Computed values

BiInWSe5 [P2_1/c] was studied in r²SCAN+rVV10, where its density equals 7.35 g/cc, its decomposition energy ΔEd (compound minus competing phases) equals 42 meV atom⁻¹ and its cohesive energy per atom equals 3.92 eV atom⁻¹.
FrK2As [P63cm] was studied in r2SCAN, where its density equals 3.68 g/cc and its decomposition energy ΔEd (compound minus competing phases) equals 25 meV atom⁻¹.
FrNdPo2 [P6_3/mmc] was studied in r²SCAN+rVV10, where its density equals 7.34 g/cc.
Ba4Tc3O12 [R-3m] was studied in PBEsol, where its density equals 6.83 g/cc, its decomposition energy ΔEd (compound minus competing phases) equals -5 meV atom⁻¹ and its total density of states (TDOS) at EF equals 0.44 per eV per atom.
Mn2Ni2SiAs [Pmc2_1] was studied in r2SCAN, where its density equals 7.08 g/cc, its decomposition energy ΔEd (compound minus competing phases) equals 41 meV atom⁻¹, its cohesive energy per atom equals 4.34 eV atom⁻¹ and its total density of states (TDOS) at EF equals 0.25 per eV per atom.
Within r2SCAN, MoP2O6 [P2_1/m] is found to have a density of 3.28 g/cc, a decomposition energy ΔEd (compound minus competing phases) of 91 meV atom⁻¹ and a cohesive energy per atom of 5.34 eV atom⁻¹.
BaAlSn3 [R-3m] was studied in r2SCAN, where its density equals 5.24 g/cc, its decomposition energy ΔEd (compound minus competing phases) equals 65 meV atom⁻¹, its cohesive energy per atom equals 3.43 eV atom⁻¹ and its total density of states (TDOS) at EF equals 0.11 per eV per atom.
YZnGaO4 [C2] was studied in r2SCAN, where its density equals 5.60 g/cc, its decomposition energy ΔEd (compound minus competing phases) equals 41 meV atom⁻¹ and its cohesive energy per atom equals 5.42 eV atom⁻¹.
Within r2SCAN, VO2F [P1] is found to have a density of 3.50 g/cc, a decomposition energy ΔEd (compound minus competing phases) of -1 meV atom⁻¹ and a cohesive energy per atom of 5.45 eV atom⁻¹.
Eu2Y2Se5 [P2_1/c] was studied in r2SCAN, where its density equals 5.47 g/cc, its decomposition energy ΔEd (compound minus competing phases) equals 11 meV atom⁻¹, its cohesive energy per atom equals 5.06 eV atom⁻¹ and its total density of states (TDOS) at EF equals 0.11 per eV per atom.
Within r2SCAN, Ba3Ge4O6 [P-1] is found to have a density of 5.36 g/cc and a cohesive energy per atom of 5.06 eV atom⁻¹.
Within r²SCAN+rVV10, GeRu2O7 [C2/c] is found to have a density of 6.38 g/cc, a decomposition energy ΔEd (compound minus competing phases) of 15 meV atom⁻¹ and a cohesive energy per atom of 5.05 eV atom⁻¹.